First-principles data

| Crystal | Case | Theory | Remark | Transition-state energy relative to an intermediate [eV] | Transition-state energy relative to the separated reactants [eV] | Reverse barrier from an intermediate [eV] |
|---|---|---|---|---|---|---|
| α-cristobalite SiO2(101) with 4.9 single silanols per nm² | reaction O-La(C5H5)2* + O3 → O-La(C5H5)(C5H5O3)* (oxidant's insertion; following O-H* + LaCp3 → O-La(C5H5)2* + CpH; the grafted La is bonded to two O and two OH of the surface), 1.63 nm² cell | RPBE//r2SCAN+rVV10 | not checked against measurements; one determinant describes ozone poorly; other bonds change too | 0.81 | 0.33 | 0.66 |